First-principles data

When the neutral Sb vacancy (next to 2 S, 3 Se and 1 Te) in a sheet of Sb4SSe2Te3 (20 atoms/cell) is calculated with PBE+D3(BJ) (remark: doubtful), the workfunction is 5.16 eV. When the (10-10) CrGeTe2 surface (#164) (film 10.8 angstroms in thickness) is calculated with PBE, the workfunction is 4.35 eV. We ran PBE on the (110) surface of NbP (I41md) (8.2 Å film) and found that its workfunction is 4.01 eV. When the (100) surface of CrCS (Pmn21) (7.2 Å film) is calculated with PBE (remark: doubtful), the workfunction is 4.81 eV. When a (010) slab of RuRhCoAl3 intermetallic (#38) (film 8.3 angstroms in thickness) is calculated with r2SCAN, the workfunction is 4.79 eV. We ran PBEsol on the (11-20) surface of Ba2N (R-3m) (9.8 Å film) and found that its workfunction is 2.19 eV. We ran optB86b-vdW on the (010) MnP-type platinum silicide surface (film 7.3 angstroms in thickness) and found that its workfunction is 5.05 eV. In the lab, PtSi (Pnma) shows a work function of 5.4 eV (approximate mid-value of reported values). We ran PBEsol on a (100) slab of cobalt nickel silicide (Co2NiSi6) (#139) (film 7.5 angstroms in thickness) and found that its workfunction is 5.09 eV. When a (100) film of HfZrSi2 (about 11 Å thick (on the ordered crystal's own axes), with Ti for the outermost Zr) is calculated with PBEsol, the workfunction is 4.12 eV. We ran PW91 on a (010) slab of cobalt platinum silicide (CoPtSi2) (#26) (film 11.8 angstroms in thickness) and found that its workfunction is 4.75 eV. We ran LDA on the (110) surface of CoNiGeSi (Pmm2) (8.9 Å film) and found that its workfunction is 4.90 eV. When a (111) slab of LaB6 (lanthanum hexaboride) (#221) (film 7.2 angstroms in thickness) is calculated with PW91, the workfunction is 4.37 eV. When it is measured, the work function is 2.9 eV (single crystal, (111) face, thermionic and retarding methods).